{"formula": "InGaZnO4 in non-crystalline form", "case": "reaction Zn-O + HBr → Zn-Br + H-O of one molecule with one Zn-O bond, after reaction, typical Zn–O bond of 1.98 Å (attacked Zn: 4 O, leaving O: 3 Zn, 1 In at 86°, 109°, 114° to the bond)", "xc": "r2SCAN+rVV10", "remark": "a learned potential made the glass; other bonds change too; the molecule falls apart with no barrier; the attacked bond doesn't fully break", "r(Zn_attacked–O_leaving) [Å]": 2.16, "distance of the molecule's bromine atom from the attacked zinc atom [Å]": 2.43, "distance d(Br–H) between the molecule's Br and the H being transferred [Å]": 2.58, "d(O_leaving–H_transferred) [Å]": 1.00}